quartz-type GeO2, diffusion of interstitial F, path: the lowest for long-range travel along one line, charge +1
functional: PBEsol
remark: not checked against measurements
diffusion barrier: 0.82 eV

tetragonal MoSi2 [I4/mmm, tetragonal], diffusion of interstitial Fe
functional: PBEsol on r²SCAN geometries
remark: not checked against measurements
migration barrier within the (001) plane: 2.57 eV
migration energy for three-dimensional diffusion: 2.63 eV

RuAl [Pm-3m], V migration by the vacancy mechanism, on Al's site, paired with a vacancy of Al
functional: RPBE on r²SCAN geometries
remark: not checked against measurements; a lower, disordered structure isn't counted; a lower path may be missing; activation energies built on it missed their lab check
migration energy for three-dimensional diffusion: 3.28 eV
highest saddle-point energy for solute jumps, relative to the most stable solute–vacancy pair: 3.28 eV

TaB2 [P6/mmm], In migration by the vacancy mechanism, on Ta's site, paired with a vacancy of Ta
functional: r2SCAN
remark: not checked against measurements; the ideal crystal is unstable in this method; activation energies built on it missed their lab check
migration barrier within the (001) plane: 5.75 eV
upper bound on the migration barrier for three-dimensional diffusion: 8.04 eV
highest saddle-point energy for solute jumps, relative to the most stable solute–vacancy pair: 0.81 eV

hexagonal Hf [P63/mmc, hexagonal], vacancy-mediated migration of Sb, substitutional on the Hf site, paired with V_Hf
functional: RPBE on r²SCAN geometries
remark: not checked against measurements
migration barrier within the (001) plane: 0.94 eV
upper bound on the migration barrier for three-dimensional diffusion: 1.07 eV
highest saddle-point energy for solute jumps, relative to the most stable solute–vacancy pair: 0.82 eV
vacancy–solute binding energy, positive for attraction: 0.26 eV

hexagonal VN [P-6m2, hexagonal], vacancy-mediated migration of Pt, on the V sublattice, in a pair with one V vacancy
functional: optB86b-vdW on r²SCAN geometries
remark: not checked against measurements; a structure wasn't relaxed in its final electronic state; activation energies built on it missed their lab check
migration barrier within the (001) plane: 3.18 eV
upper bound on the migration barrier for three-dimensional diffusion: 3.18 eV
highest saddle-point energy for solute jumps, relative to the most stable solute–vacancy pair: 2.97 eV

hexagonal MoP [P-6m2, hexagonal], diffusion of interstitial Mg
functional: optB86b-vdW on r²SCAN geometries
remark: not checked against measurements
migration barrier within the (001) plane: 1.05 eV
migration energy for three-dimensional diffusion: 1.44 eV
dissolution energy of Mg at the rate-limiting saddle point (reference: bulk magnesium): 6.81 eV

diffusion of the interstitial O along the coincidence interface of tetragonal MoSi2(110) with N-terminated TiN(111), near-coincidence 4:9 cell, rotated through 0.1°, TiN layer under 0.9% and 0.6% in-plane strain
functional: r2SCAN
remark: this method missed its lab check; an idealized interface
Em along [-111]: 1.41 eV
Em (in-plane, ⊥ [-111]): 1.41 eV
migration barrier along the easiest direction, referenced to bulk: 0.55 eV
migration barrier in the easiest direction minus the bulk's, plus the segregation energy: -3.03 eV

orthorhombic ZrSi2 [Cmcm, orthorhombic], diffusion of interstitial Sn, cell edges c, a, b in order of increasing length
functional: RPBE on r²SCAN geometries
remark: not checked against measurements
migration barrier within the (010) plane: 1.83 eV
migration energy for three-dimensional diffusion: 2.70 eV
dissolution energy of Sn at the rate-limiting saddle point (reference: bulk tin): 5.66 eV

hexagonal AlTa2C [P63/mmc, hexagonal], vacancy-mediated migration of Rh, substitutional on the Al site, paired with V_Al
functional: r2SCAN
remark: not checked against measurements; activation energies built on it missed their lab check
migration barrier within the (001) plane: 0.83 eV
highest saddle-point energy for solute jumps, relative to the most stable solute–vacancy pair: 0.83 eV

cubic AlMo3 [Pm-3n, cubic], vacancy-mediated migration of Au, substitutional on the Mo site, paired with V_Mo
functional: optB86b-vdW on r²SCAN geometries
remark: not checked against measurements; an upper bound; activation energies built on it missed their lab check
Em along [010]: 3.53 eV
upper bound on the migration barrier for three-dimensional diffusion: 4.00 eV
highest saddle-point energy for solute jumps, relative to the most stable solute–vacancy pair: 2.42 eV

orthorhombic IrSi [Pnma, orthorhombic], Si vacancy migration, self-diffusion, cell setting with b < a < c
functional: RPBE on r²SCAN geometries
remark: not checked against measurements; activation energies built on it missed their lab check
Em along [010]: 1.07 eV
upper bound on the migration barrier for three-dimensional diffusion: 1.37 eV

diffusion of the Ni self-interstitial along the coincidence interface of NiAl(110) with N-terminated wurtzite AlN(000-1), near-coincidence 8:11 cell, rotated through 12.4°, AlN layer under 3.7% and -2.7% in-plane strain
functional: RPBE
remark: the same calculation in r2SCAN missed its lab check; an idealized interface; may depend on the cell's width
Em along [1-10]: 1.13 eV

diffusion of the O self-interstitial along the (120) twin boundary in monoclinic HfO2, charge -2
functional: r2SCAN
remark: this method missed its lab check; no finite-size charge correction
Em along [001]: 0.29 eV

cubic BAs [F-43m, cubic], diffusion of interstitial Hf, path: the lowest for long-range travel, charge +2
functional: PBEsol
remark: not checked against measurements
diffusion barrier: 2.46 eV
volume of migration, defined as +∂Em/∂p: 3.0 Å³
minimum ∂Em/∂ε_biax over orientations, (001) plane, tensile strain positive: -65 meV/%
biaxial strain sensitivity of the activation energy for migration, (001) plane, tension positive, signed maximum over orientations: 13 meV/%
min. dE_m/dε over orientations (uniaxial stress ∥ [110], tensile ε > 0): -204 meV/%
maximum strain derivative of the migration barrier over orientations, uniaxial stress along [110] (tensile strain positive): 140 meV/%

diffusion of the interstitial H along the Σ3 (111)[1-10] symmetric tilt grain boundary in rock-salt TiN
functional: RPBE
remark: not checked against measurements
Em along [1-10]: 1.29 eV
Em along [11-2]: 1.29 eV
migration barrier along the easiest direction, referenced to bulk: 0.92 eV
migration barrier in the easiest direction minus the bulk's, plus the segregation energy: -0.34 eV

diffusion of the pair of substitutional Ru and a vacancy on Rh sites along the Σ5 (310)[001] symmetric tilt grain boundary in CsCl-type RhAl
functional: r2SCAN
remark: not checked against measurements
Em along [001]: 2.57 eV
Em along [1-30]: 4.77 eV
migration barrier along the easiest direction, referenced to bulk: -1.69 eV
migration barrier in the easiest direction minus the bulk's, plus the segregation energy: -1.86 eV

hexagonal Ta5N6 [P63/mcm, hexagonal], diffusion of interstitial Ru
functional: optB86b-vdW on r²SCAN geometries
remark: not checked against measurements; a lower path may be missing; may be a little too low, as the path may rely on the cell's periodic images
migration barrier within the (001) plane: 3.30 eV
upper bound on the migration barrier for three-dimensional diffusion: 4.91 eV
dissolution energy of Ru at the rate-limiting saddle point (reference: bulk ruthenium): 7.37 eV

NbB2 [P6/mmm], Mo migration by the interstitial mechanism
functional: PBEsol on r²SCAN geometries
remark: not checked against measurements
migration barrier within the (001) plane: 2.10 eV
migration energy for three-dimensional diffusion: 2.37 eV
dissolution energy of Mo at the rate-limiting saddle point (reference: bulk molybdenum): 11.97 eV
true interstitial energy above the ground-state configuration on a host lattice site: 1.69 eV
migration barrier for purely interstitial diffusion, without occupying a host lattice site: 0.41 eV

zinc-blende GaAs [F-43m], V migration by the interstitial mechanism, path: the lowest for long-range travel, charge +2
functional: PBEsol
diffusion barrier: 1.25 eV

hexagonal TaN [P-6m2, hexagonal], diffusion of interstitial Re
functional: RPBE on r²SCAN geometries
remark: not checked against measurements
migration barrier within the (001) plane: 1.10 eV
migration energy for three-dimensional diffusion: 2.82 eV
dissolution energy of Re at the rate-limiting saddle point (reference: bulk rhenium): 14.18 eV

tetragonal Ti2CN [I41/amd, tetragonal], vacancy-mediated migration of Y, alloy with ordered site occupancy, diffusing atom at a Ti lattice site, forming a pair with a missing Ti atom
functional: r2SCAN
remark: not checked against measurements; activation energies built on it missed their lab check
migration energy for three-dimensional diffusion: 4.37 eV
highest saddle-point energy for solute jumps, relative to the most stable solute–vacancy pair: 4.16 eV

cubic HfC [Fm-3m, cubic], vacancy-mediated migration of Ir, substitutional on the C site, paired with V_C
functional: RPBE on r²SCAN geometries
remark: not checked against measurements; activation energies built on it missed their lab check
migration energy for three-dimensional diffusion: 3.09 eV
highest saddle-point energy for solute jumps, relative to the most stable solute–vacancy pair: 1.29 eV

cubic HfN [Fm-3m, cubic], vacancy-mediated migration of Ga, substitutional on the Hf site, paired with V_Hf
functional: RPBE on r²SCAN geometries
remark: not checked against measurements; activation energies built on it missed their lab check
migration energy for three-dimensional diffusion: 3.05 eV
highest saddle-point energy for solute jumps, relative to the most stable solute–vacancy pair: 0.82 eV

hexagonal Ti [P63/mmc, hexagonal], vacancy-mediated migration of Os, substitutional on the Ti site, paired with V_Ti
functional: r2SCAN
remark: not checked against measurements; a lower path may be missing
migration barrier within the (001) plane: 0.99 eV
upper bound on the migration barrier for three-dimensional diffusion: 1.14 eV
highest saddle-point energy for solute jumps, relative to the most stable solute–vacancy pair: 0.99 eV

tetragonal AlTiN2 [I41/amd, tetragonal], diffusion of interstitial Ga, atomically ordered alloy
functional: optB86b-vdW on r²SCAN geometries
remark: not checked against measurements; a lower, disordered structure isn't counted
Em along [001]: 0.75 eV
migration energy for three-dimensional diffusion: 0.82 eV
dissolution energy of Ga at the rate-limiting saddle point (reference: bulk gallium): 11.41 eV

the Ni vacancy on Al-terminated D513 Ni2Al3(10-11), ideal cut, lowest-energy termination
functional: RPBE
remark: the same calculation in r2SCAN missed its lab check on pure metals' adatoms; a lower path may exist
migration barrier perpendicular to [010]: 1.77 eV
ΔEf + ΔEm for diffusive transport perpendicular to [010], stoichiometric crystal at 300 °C: 2.09 eV

θ-Al2O3 [C2/m, monoclinic], diffusion of interstitial In, path: the lowest for long-range travel along one line, charge +1
functional: PBEsol
remark: not checked against measurements
diffusion barrier: 0.88 eV

Ta4N3 [I4/mmm], Ti migration by the interstitial mechanism, vacancy-ordered rock-salt structure
functional: HSE06 on r²SCAN geometries
remark: not checked against measurements; a hybrid on so coarse a k-mesh is unreliable in a metal
migration barrier within the (001) plane: 2.86 eV

diffusion of the pair of substitutional Cl and a vacancy on Si sites along the Σ5 (210)[001] symmetric tilt grain boundary in fluorite NiSi2
functional: r2SCAN
remark: not checked against measurements
Em along [001]: 2.42 eV
Em along [1-20]: 2.42 eV
migration barrier along the easiest direction, referenced to bulk: 0.62 eV
migration barrier in the easiest direction minus the bulk's, plus the segregation energy: -0.66 eV

cubic TiC [Fm-3m, cubic], vacancy-mediated migration of In, substitutional on the C site, paired with V_C
functional: r2SCAN
remark: not checked against measurements; activation energies built on it missed their lab check
migration energy for three-dimensional diffusion: 3.12 eV
highest saddle-point energy for solute jumps, relative to the most stable solute–vacancy pair: 1.73 eV

cubic Cu [Fm-3m, cubic], vacancy-mediated migration of Sb, substitutional on the Cu site, paired with V_Cu
functional: optB86b-vdW on r²SCAN geometries
remark: not checked against measurements
migration energy for three-dimensional diffusion: 0.82 eV
highest saddle-point energy for solute jumps, relative to the most stable solute–vacancy pair: 0.46 eV
vacancy–solute binding energy, positive for attraction: 0.41 eV